Simulation summary

Q: What does TASK give for CoPt4Ni3 in I4/mmm?
A: The magnetization M is 0.82 μB/atom.

Q: What does LDA give for Au3Co in Pm-3m, no. 221 (remark: not the ground state; doubtful)?
A: The magnetization M is 0.42 μB/atom.

Task: estimate the PBEsol result for TiNb3Co8 in P3m1.
Answer: magnetization M 0.27 μB/atom

Q: What does PBEsol give for Co3Fe8Ni3Pt2 in Amm2, no. 38?
A: The magnetization M is 1.76 μB/atom.

Task: estimate the r²SCAN result for NiPt5 in P4/mmm, no. 123 (spin-polarized, FM) (remark: doubtful).
Answer: magnetization M 0.51 μB/atom

Q: What does PBEsol+U give for CuF4Na2 in P2_1/c, no. 14?
A: The magnetization M is 0.14 μB/atom.

Task: estimate the TM result for PtCo3 in Pm-3m.
Answer: magnetization M 1.41 μB/atom

Task: estimate the r²SCAN result for FeHf2In in P4/mmm, no. 123 (remark: doubtful: it relaxed to a cell whose proportions differ from the given one's by over 8%).
Answer: magnetization M 0.25 μB/atom

Task: estimate the LDA result for AgCo15Sn4 in P4/mmm, no. 123.
Answer: magnetization M 0.88 μB/atom

Q: What does r²SCAN give for Fe5Ge in P-3m1, no. 164?
A: The magnetization M is 2.14 μB/atom.

Task: estimate the LDA result for CdCoNi2 in P4/mmm, no. 123.
Answer: magnetization M 0.64 μB/atom

Q: What does optB88-vdW give for AlIn3Mn6Sn2Zr in P-6m2, no. 187 (spin-polarized, FM)?
A: The magnetization M is 0.92 μB/atom.